PET-OMat-S (machine-learned potential) predicts that Nb2SrLi2O7 (space group I4/mmm) (biaxial ε∥ = -1%, (001) plane) has an energy relative to the unstrained structure of 2.454 meV atom⁻¹ and a mean in-plane normal stress in the tension-positive convention of -3.204 GPa.
PET-OMat-S (machine-learned potential) predicts that NiCoB2 (space group Pmn21) has a GH of 121.8 GPa and a VRH Young's modulus of 318.6 GPa.
LDA predicts that Ga3InTe4 (space group P3m1) (+1% axial strain in the [1-100] direction) (remark: doubtful: the gap is so narrow that the bands may be crossed or inverted) has a theoretical energy band gap of 0.05 eV.
revPBE gives MoTiH (space group Cm) a ΔEf of -0.09 eV per atom.
MACE-MPA-0 (machine-learned potential) predicts that Al2NAs (space group Pmn21) (remark: doubtful: it relaxed to a cell whose proportions differ from the given one's by over 8%) has a lowest q = 0 optical phonon frequency ν_opt (minus sign if imaginary) of 107.7 cm⁻¹.
PBE gives Cr3NbC4 (space group Pmmm) a DOS within ~0.2 eV of EF of 0.816 states/eV per atom, a DOS spin polarization near EF of 47.21 % and a largest on-site spin moment of 1.434 μB.
r2SCAN predicts that an ultrathin sheet of SnTiZrSe6 (biaxial in-plane strain ε = +2.4%) has a theoretical minimum direct band gap of 0.930 eV.
PET-OMat-S (machine-learned potential) predicts that PdCoNi2 (space group P-6m2) (remark: without LO-TO splitting) has a top zone-centre optical mode of 295 cm⁻¹.